DFT results

| Formula | System | Theory | Remark | EB(Mg 2p3/2) (adsorbate-free surface E_vac = 0, calibrated to one experimental line) [eV] |
|---|---|---|---|---|
| bare MgO(100) | surface Mg atom (bonded to 5 O, and to O of the adsorbate; 0.1 Å above the adsorbate-free surface's top heavy atom; one of 4 alike) beside intact adsorbed Si(OEt)4, coverage 0.71 per nm² | HSE06 ΔSCF on r²SCAN+rVV10 geometries | its lab check passed, but had no case like this; its calibration, in a metal, may not carry over | 53.80 |